First-principles data

InGeAsS [P3m1] by r²SCAN+rVV10 => m<sub>h</sub>* (harmonic average over directions) 0.307 m_e
CdHg<sub>5</sub>S<sub>4</sub>Se<sub>2</sub> [P1] by rVV10 => m<sub>h</sub>* (harmonic average over directions) 0.834 m_e, isotropic shear modulus μ (Hill approximation) 14.08 GPa, Young's modulus (Voigt–Reuss–Hill average) 36.36 GPa, ω<sub>max</sub>(Γ) of the simulation cell 320.6 cm^-1, Hg<sub>3</sub>S<sub>2</sub>Se–Cd<sub>3</sub>S<sub>2</sub>Se mixing energy (C2 endmembers as reference) 2.302 meV atom⁻¹, Hill-averaged Poisson ratio 0.291
Zn<sub>2</sub>Sn<sub>2</sub>S<sub>3</sub>Se [Cm] by vdW-DF3-opt1 => m<sub>h</sub>* (harmonic average over directions) 0.836 m_e
KRbSe [F-43m] by r2SCAN (remark: doubtful) => m<sub>h</sub>* (harmonic average over directions) 2.849 m_e
Li<sub>2</sub>PbGeTeS<sub>2</sub>Se [Cm] by optB88-vdW (remark: doubtful) => m<sub>h</sub>* (harmonic average over directions) 0.444 m_e
AgCuAl<sub>2</sub>S<sub>4</sub> [I-42m] by r2SCAN => m<sub>h</sub>* (harmonic average over directions) 0.712 m_e
Cs2SrRuO6 [Fm-3m] by PBEsol (remark: doubtful) => m<sub>h</sub>* (harmonic average over directions) 3.572 m_e
TlSrBr<sub>3</sub> [R3c] by r²SCAN+rVV10 => m<sub>h</sub>* (harmonic average over directions) 2.427 m_e
MgZn<sub>2</sub>Hg<sub>2</sub>Te<sub>5</sub> [Imm2] by TM => m<sub>h</sub>* (harmonic average over directions) 0.171 m_e
TiSi<sub>3</sub>C<sub>4</sub> [P3m1] by r2SCAN => m<sub>h</sub>* (harmonic average over directions) 0.700 m_e
SrSnSe<sub>2</sub> [R-3m] by BEEF-vdW => m<sub>h</sub>* (harmonic average over directions) 0.352 m_e, isotropic shear modulus μ (Hill approximation) 24.71 GPa, Young's modulus (Voigt–Reuss–Hill average) 61.88 GPa, stiffness matrix element C11 71.31 GPa, stiffness matrix element C12 21.31 GPa
MgHgS<sub>2</sub> [R-3m] by r2SCAN => m<sub>h</sub>* (harmonic average over directions) 1.060 m_e
Tl2ZrCl4Br2 [C2/m] by r2SCAN => m<sub>h</sub>* (harmonic average over directions) 1.560 m_e
In<sub>3</sub>Ga<sub>3</sub>S<sub>3</sub>Te<sub>2</sub>Se [P31m] by LDA (remark: doubtful: the gap is so narrow that the bands may be inverted) => m<sub>h</sub>* (harmonic average over directions) 0.251 m_e
BaSrBi<sub>2</sub>O<sub>2</sub>S<sub>3</sub> [Cm] by OFR2 (remark: doubtful) => m<sub>h</sub>* (harmonic average over directions) 0.734 m_e
Rb<sub>2</sub>Cd<sub>2</sub>OSe<sub>2</sub> [C2/m] by r2SCAN => m<sub>h</sub>* (harmonic average over directions) 0.670 m_e
CsPd<sub>2</sub>H [Fd-3m] by LDA (remark: doubtful) => m<sub>h</sub>* (harmonic average over directions) 0.612 m_e
La<sub>4</sub>Se<sub>3</sub>SF<sub>4</sub> [Fmm2] by vdW-DF2 => m<sub>h</sub>* (harmonic average over directions) 0.638 m_e, LaSF–LaSeF mixing energy (P-6m2 endmembers as reference) 5.038 meV atom⁻¹
KInCl<sub>3</sub> [R3] by MS0 => m<sub>h</sub>* (harmonic average over directions) 1.403 m_e
KAg<sub>3</sub>Se<sub>2</sub> [P-3m1] by LDA (VWN) => m<sub>h</sub>* (harmonic average over directions) 0.519 m_e
KNa<sub>2</sub>TlBr<sub>3</sub>Cl [Pm] by HSE03 => m<sub>h</sub>* (harmonic average over directions) 1.555 m_e, isotropic shear modulus μ (Hill approximation) 9.01 GPa, Young's modulus (Voigt–Reuss–Hill average) 23.15 GPa, ω<sub>max</sub>(Γ) of the simulation cell 164.8 cm^-1, KNa<sub>2</sub>TlCl<sub>4</sub>–KNa<sub>2</sub>TlBr<sub>4</sub> mixing energy (P2/m endmembers as reference) 4.020 meV atom⁻¹, Hill-averaged Poisson ratio 0.285
InGa4N5 [Imm2] by r2SCAN (remark: doubtful) => m<sub>h</sub>* (harmonic average over directions) 0.388 m_e
YGa<sub>4</sub>AlAs<sub>6</sub> [P3m1] by r2SCAN => m<sub>h</sub>* (harmonic average over directions) 0.257 m_e
Hf<sub>3</sub>TiN<sub>4</sub>Br<sub>4</sub> [Pm] by r²SCAN+D3(BJ) => m<sub>h</sub>* (harmonic average over directions) 1.114 m_e, ω<sub>max</sub>(Γ) of the simulation cell 723.3 cm^-1, TiNBr–HfNBr mixing energy (R-3m endmembers as reference) 13.37 meV atom⁻¹
RbICl<sub>2</sub> [P6<sub>3</sub>/mmc] by r²SCAN+D3(BJ) => m<sub>h</sub>* (harmonic average over directions) 2.089 m_e
Ba<sub>2</sub>CaSnSeS<sub>3</sub> [Pm] by PBEsol (remark: doubtful) => m<sub>h</sub>* (harmonic average over directions) 0.533 m_e
Ca4PTe2Cl [I4/mmm] by LDA (VWN) (remark: doubtful) => m<sub>h</sub>* (harmonic average over directions) 0.728 m_e
InAsO<sub>4</sub> [Cmcm] by r2SCAN => m<sub>h</sub>* (harmonic average over directions) 1.696 m_e, ω<sub>max</sub>(Γ) of the simulation cell 911.6 cm^-1
Hg<sub>2</sub>SiSe<sub>4</sub> [I-4] by LMBJ => m<sub>h</sub>* (harmonic average over directions) 0.880 m_e
TlZnInCl<sub>6</sub> [P312] by PBEsol => m<sub>h</sub>* (harmonic average over directions) 0.737 m_e, isotropic shear modulus μ (Hill approximation) 8.42 GPa, Young's modulus (Voigt–Reuss–Hill average) 22.44 GPa, stiffness matrix element C11 45.10 GPa, stiffness matrix element C12 22.79 GPa
Fr<sub>2</sub>Cs<sub>6</sub>Te<sub>3</sub>Se [Fmm2] by PBEsol (remark: doubtful) => m<sub>h</sub>* (harmonic average over directions) 1.631 m_e
MgZn<sub>2</sub>SeTe<sub>2</sub> [P3m1] by PBEsol+U => m<sub>h</sub>* (harmonic average over directions) 0.282 m_e